{"compound": "beta-Ga₂O₃", "space_group": "C2/m, No. 12", "system": "pair made of a Ga vacancy and Ga-site Ge, charge -1, spin 1/2, on the Ga site with 4 O at a mean 1.84 Å and the Ga site with 4 O at a mean 1.84 Å, about Cs symmetry, nucleus: Ga with 4 O at 1.84 Å, 4.23 Å from the atom with the most spin", "method": "r2SCAN on HSE06 geometries", "remark": "this charge is never the stable one", "e²qQ/h for ⁶⁹Ga [MHz]": 17.7, "spin-up minus spin-down electron count in the atom's Voronoi cell [electrons]": 0.004}
{"compound": "otherwise H-covered 4H-SiC(000-1) with bilayer steps", "system": "reaction SiH2(g) + CH3* → CH2(SiH3)* (insertion in a surface bond) at a surface Si atom at a step's edge, a neighbouring Si bears H, 2.62 nm² cell", "method": "r2SCAN+rVV10", "remark": "not checked against measurements", "ΔE‡ (from the adsorbed state) [eV]": 0.88, "reverse barrier [eV]": 2.97}